Computed values

Calculations on Cs2Rb2BeSb2 (R-3m) with r²SCAN+rVV10 shifted to the HSE06 gap yield a calculated onset above band gap of 0.43 eV, an onset of direct absorption at 10 per μm of 2.48 eV, a direct absorption at 589 nm of 0.28 per μm and an efficiency of an ideal solar cell 0.5 μm thick by direct absorption of 15.2 %.
Calculations on VOI (Pmmn) with r²SCAN+U+rVV10 shifted to the HSE06 gap yield a calculated onset above band gap of 0.16 eV, an onset of direct absorption at 10 per μm of 3.34 eV, a direct absorption at 589 nm of 3.0 per μm and an efficiency of an ideal solar cell 0.5 μm thick by direct absorption of 22.0 %.